Computed values

r²SCAN predicts that AlZn2AuY (space group Imm2) has a λ at the reflectance dip of 410 nm and a reflectivity at the dip wavelength of 44 %.
r2SCAN+rVV10 gives BiCa5P2 (space group I4/mcm) a number of interstitial electrons per formula unit of 0.42.
r2SCAN+rVV10 shifted to the HSE06 gap gives NaRbI2 (space group R-3m) a refractive index perpendicular to the c axis at 589 nm of 1.81 and an index of refraction along c at a wavelength of 589 nm of 1.82.
r²SCAN predicts that SnZr5 (space group Cmmm) has an unscreened Drude plasma frequency ħω_p of 2.98 eV, a minimum principal-axis bare plasma energy ħω_p,min of 2.57 eV, an energy of the lowest plasmon mode of 16.33 eV, a solar absorptance of an opaque sample of 39 %, a luminous transmittance of a 10 nm thick film of 22 % and a spectral width of the indefinite-permittivity range of 0.00 eV.
r²SCAN predicts that RhRuLa3 (space group P21/c) has a zz component of the Ru electric-field-gradient tensor in its principal axis system of -9.83 ×10²¹ V/m², an asymmetry parameter η of the Ru EFG tensor of 0.54, a Ru NQCC (absolute value) of 109 MHz, a maximum ruthenium nuclear quadrupole resonance (NQR) frequency of 31.2 MHz, a zz component of the Rh electric-field-gradient tensor in its principal axis system of 5.16 ×10²¹ V/m² and an asymmetry parameter η of the Rh EFG tensor of 0.88.
r²SCAN predicts that PdRhMo (space group I4mm) has a ⟨q_Bader⟩(Mo) of 0.77 e, a ⟨q_Bader⟩(Rh) of -0.38 e and a ⟨q_Bader⟩(Pd) of -0.39 e.
r2SCAN+rVV10 predicts that RbNa2AsS4 (space group I-42m) has a G of 9.8 GPa, a Young's modulus of 26.1 GPa, a negative ratio of transverse to axial strain of 0.33, a D_calc of 2.64 g/cm³, a bulk modulus under hydrostatic loading of 24.1 GPa and a universal anisotropic index of 1.2.
r²SCAN predicts that CoFeLaSi2 (space group I-4m2) has a La 5d projected DOS at the Fermi level (states/eV per La atom) of 0.85, a La 4f projected DOS at the Fermi level (states/eV per La atom) of 0.077, a Fe 3d projected DOS at the Fermi level (states/eV per Fe atom) of 1.07, a Co 3d projected DOS at the Fermi level (states/eV per Co atom) of 0.45 and a Si 3p projected DOS at the Fermi level (states/eV per Si atom) of 0.24.
r²SCAN gives Bi2Sc4AsSe (space group P2/m) a density of states at the Fermi level of 0.35 per eV per atom.
r2SCAN+U shifted to the HSE06 gap predicts that PdCoSr2O6 (space group P-1) has a refractive index at 589 nm for light polarized at 43° to a of 2.40, a RI at 589 nm (vibration direction 14° from b) of 2.75 and a refractive index at 589 nm approximately along c* of 3.27.
HSE predicts that Y2CoRuO6 (space group P21/c) has a theoretical Eg of 1.9 eV.
r²SCAN predicts that PtRhCo6 (space group P4/mmm) has a nearest-neighbour Co–Co distance of 2.56 Å, a shortest Co–Rh distance of 2.56 Å and a shortest Co–Pt distance of 2.57 Å.
r²SCAN gives La5B2N6 (space group C2/m) a C11 of 264 GPa, a C12 of 85.4 GPa, a C13 of 91.7 GPa, a C22 of 205 GPa, a C23 of 76.1 GPa and a C33 of 250 GPa.
r²SCAN gives Ni4CaSi4 (space group I4/m) an unscreened plasma frequency of 2.78 eV, a √⟨v_F²⟩ of 5.26 ×10⁵ m/s, a bulk resistivity × electron mean free path of 35.5 ×10⁻¹⁶ Ω m², a minimum plasma frequency of 2.55 eV, a largest principal value of ωp of 3.19 eV and an electrical resistivity times electron mean free path (ρ·λ) for transport along the best axis of 28.3 ×10⁻¹⁶ Ω m².
r²SCAN predicts that GaZnMg2 (space group P21/m) has a product of resistivity and electron mean free path along the least favourable axis of 21.5 ×10⁻¹⁶ Ω m².
r²SCAN predicts that Fe2La2S5 (space group Cmc21) has a largest sphere-integrated spin magnetic moment of 3.39 Bohr magnetons, a mean spin splitting ⟨ΔEs⟩ of the filled bands (topmost 1 eV) of 0.013 eV, an average spin splitting in the lowest 1 eV of unoccupied states of 0.004 eV and an energy of the lowest competing magnetic order relative to the lowest altermagnetic order of 3.0 meV per magnetic atom.
r²SCAN predicts that Sc4Rh2CuIn (space group R-3m) has a 450 nm reflectance of 35 %, a 550 nm reflectance of 30 %, a 633 nm reflectance of 37 % and a 650 nm reflectance of 40 %.
r2SCAN+rVV10 predicts that V2NiSe4S2 (space group C2/m) has a magnetization M of 0.0 μ_B/atom.
r²SCAN gives Mn4Nb3B7 (space group Cmcm) a theoretical Eg of 0.0 eV.
r²SCAN gives RhLaAs (space group P63/mmc) a shortest Rh–As distance of 2.47 Å, a shortest La–Rh distance of 3.20 Å and a shortest La–As distance of 3.21 Å.
r²SCAN predicts that MgAc2H8 (space group Imm2) has a zz component of the Ac electric-field-gradient tensor in its principal axis system of -8.12 ×10²¹ V/m², an asymmetry parameter η of the Ac EFG tensor of 0.92, a zz component of the Mg electric-field-gradient tensor in its principal axis system of 1.27 ×10²¹ V/m², an asymmetry parameter η of the Mg EFG tensor of 0.60, a Mg NQCC (absolute value) of 6.11 MHz and a maximum magnesium nuclear quadrupole resonance (NQR) frequency of 1.73 MHz.
r²SCAN predicts that EuBa2PoO6 (space group C2/m) has a N(EF) with SOC of 0.20 per eV per atom.
r2SCAN+rVV10 gives GeB2O5 (space group P1) a shortest B–O distance of 1.37 Å and a shortest Ge–O distance of 1.74 Å.
r²SCAN predicts that NpB2 (space group P6/mmm) has an enthalpy of formation of -0.6 eV/atom.
r²SCAN gives MgF2 (magnesium difluoride) (space group Imma) a G of 11.6 GPa, a Young's modulus of 32.5 GPa, a negative ratio of transverse to axial strain of 0.40, a D_calc of 1.91 g/cm³, a bulk modulus under hydrostatic loading of 50.8 GPa and a universal anisotropic index of 8.6. Measurements on MgF2 (P42/mnm) find a shear modulus of 53.9 GPa, a Young's modulus of 142 GPa (293 K), a Poisson's ratio of 0.27 (polycrystal, hot pressed) and a density of 3.18 g/cm³ (Irtran-1). Measurements on MgF2 (rutile, P42/mnm) find a bulk modulus of 100.99 GPa (single crystal, 298 K, adiabatic, Hill average from single-crystal constants, ultrasonic pulse).
r²SCAN gives Nb2TiSb (space group Ama2) a real dielectric function ε1(633 nm) of 1.8 and an imaginary part of the relative permittivity at 633 nm of 27.
HSE gives NaIBr4 (space group C2/c) a theoretical smallest direct gap of 2.74 eV, a theoretical fundamental gap including spin–orbit effects of 2.59 eV and a theoretical minimum direct band gap with spin-orbit coupling of 2.62 eV.
r2SCAN+rVV10 predicts that BaP3 (space group P21/c) has a C44 of 40.2 GPa, a C55 of 21.5 GPa, a C66 of 21.8 GPa, a C15 of -1.2 GPa, a C25 of 2.6 GPa and a C35 of 0.7 GPa.
r2SCAN+rVV10 shifted to the HSE06 gap predicts that Rb2Ag2CaBr6 (space group C2/m) has a direct absorption onset at α = 1 μm⁻¹ of 4.02 eV, a theoretical blueshift of the absorption onset from the bandgap of 0.27 eV, a direct absorption onset at α = 10 μm⁻¹ of 4.73 eV, an α_dir(589 nm) of 0.00 per μm and an ideal solar cell efficiency η (thickness L = 0.5 μm, direct absorption) of 0.0 %.
r2SCAN+rVV10 gives PtCaBr5 (space group C2/c) an ε2^inter(0.5 eV) of 0.15, an ε2^inter(0.75 eV) of 0.03, an ε2^inter(1 eV) of 0.11, an ε2^inter(1.25 eV) of 0.39, an ε2^inter(1.5 eV) of 0.57 and an ε2^inter(2 eV) of 0.96.
r²SCAN predicts that Ti3Hf2Si4 (space group P21/c) has a ⟨V_Bader⟩(Hf) of 14.7 Å³, a ⟨V_Bader⟩(Ti) of 10.5 Å³ and a ⟨V_Bader⟩(Si) of 20.5 Å³.
HSE predicts that NiSr3Ge2O8 (space group P-3m1) has a max abs(m) in Ni atomic spheres of 1.74 Bohr magnetons.